Simulation summary

r²SCAN+rVV10 predicts that CsPaO3 (C2/m, #12) has a net spin moment of 0.00 Bohr magnetons per atom.
DFT (r2SCAN) predicts that NiHg (Pm-3m, #221) has a net spin moment of 0.00 Bohr magnetons per atom.
DFT (r2SCAN) gives double perovskite Ca2AlNbO6 a net spin moment of 0.00 Bohr magnetons per atom.
DFT (PBE) predicts that Na2SiTeO6 (P-1) has a net spin moment of 0.00 Bohr magnetons per atom.
DFT (r2SCAN) gives PrNi2P2 (I4/mmm, #139) (remark: 4f moments left out) a net spin moment of 0.00 Bohr magnetons per atom.
DFT (r2SCAN) predicts that PbCu2SiS4 (P3_1, #144) has a net spin moment of 0.00 Bohr magnetons per atom.
r²SCAN+rVV10 gives ditellurium bromide (P4/nmm, #129) a net spin moment of 0.00 Bohr magnetons per atom.
DFT (r2SCAN) gives lead(II) arsenate (C2, #5) a net spin moment of 0.00 Bohr magnetons per atom.